Simulation summary

Within DFT-HSE06, the oxygen interstitial (O_i) in the vicinity of the Al2O3–4H-SiC(0001) interface (5.0 Å into 4H-SiC from interface 2, C face (000-1) of 4H-SiC against Al2O3, bonded to 1 C + 2 Si at charge +2 and to 3 Si at charge -2) (remark: one site in one model; one charge is only metastable; this method missed its lab check) is found to have an E_vert(+2 → +1) − EV in 4H-SiC of 0.32 eV, a reorganization energy in the final charge state, q = +2 → +1 of 0.53 eV and a mass-weighted distortion ΔQ (+2/+1) of 1.0 amu^½ Å.

interstitial H near the interface of nitrided SiO2 on 4H-SiC(11-20) (3.7 Å into the 4H-SiC from interface 1, bonded to 1 C + 1 Si at charge +1, bonded to 3 Si at charge -1) was studied in DFT-HSE06 (remark: one site in one model; a metastable level; this method missed its lab check; includes rebonding), where its E_vert(0 → -1) − EV in 4H-SiC equals 3.33 eV, its reorganization energy in the final charge state, q = 0 → -1 equals 2.08 eV, its E_vert(-1 → 0) − EV in 4H-SiC equals 0.59 eV, its reorganization energy in the final charge state, q = -1 → 0 equals 0.67 eV and its mass-weighted distortion ΔQ (0/-1) equals 4.6 amu^½ Å.